Computed values

The band of the antisymmetric deformation of CH3 bonded to C (mixed with the scissor of CH2 bonded to C and N; 13 modes per cell) at the reacting site after the step O-H* + Hf(NEt2)4 → O-Hf(NEt2)3* + HNEt2 on α-cristobalite SiO₂(101) with a single-silanol density of 4.9 nm⁻² (A_cell = 1.6 nm²) was studied in r2SCAN+rVV10 (remark: such values missed their lab check in r2SCAN+rVV10; the product may have lower forms), where its intensity-weighted band center in the harmonic approximation equals 1481 cm^-1 and its ω_harm (D in place of H) equals 1068 cm^-1.